First-principles data

[DD-PBE0 on HSE06 geometries] monoclinic hafnium(IV) oxide, Ca dopant on a Hf site (Ca_Hf), charge -1, spin 1/2, about C1 symmetry, nucleus: O with 3 Hf at 2.04 to 2.16 Å, 2.65 Å from the atom with the most spin (remark: this charge is never the stable one): ¹⁷O isotropic hyperfine coupling constant = -12.6 MHz, A_dip(¹⁷O) (A∥ = A_iso + 2A_dip) = -13.7 MHz, ¹⁷O quadrupolar coupling constant C_Q = -1.44 MHz, net spin within the atom's Voronoi cell = 0.079 electrons
[hybrid DFT (HSE06)] baddeleyite (zirconium(IV) oxide), F-Ge pair (Fᵢ–Ge_Zr), charge 0, spin 1/2, about C1 symmetry, nucleus: O with 3 Zr at 2.06 to 2.14 Å, 2.49 Å from the atom with the most spin (remark: a lower, rearranged state exists): ¹⁷O isotropic hyperfine coupling constant = -6.87 MHz, A_dip(¹⁷O) (A∥ = A_iso + 2A_dip) = -6.17 MHz, ¹⁷O quadrupolar coupling constant C_Q = -1.09 MHz, asymmetry parameter of the electric-field-gradient (EFG) tensor = 0.74, net spin within the atom's Voronoi cell = 0.033 electrons, s-orbital spin population in the atom's PAW sphere = 0.001 electrons